| Formula | Case | Theory | Remark | Final-state component of the Hf 4f CLS vs. the same atom in the defect-free cell [eV] |
|---|---|---|---|---|
| a-HfO₂ on a-SiO₂ | Hf atom (bonded to 5 O at 1.94 to 2.15 Å; 2.2 Å from the defect's centre; 0.8 Å into the amorphous HfO2 from the interface) at an O vacancy (charge +1; spin moment 1 μB; 2.7 Å into the amorphous HfO2 from the interface) in a stack | PBEsol ΔSCF on HSE06 geometries | atoms' shifts narrowly missed their lab check; one small model of the interface; includes a wider rearrangement of the stack; includes a move of the unpaired electrons, which photoemission may not show; the frozen core made Hf's shifts 21% too large in test molecules | -0.46 |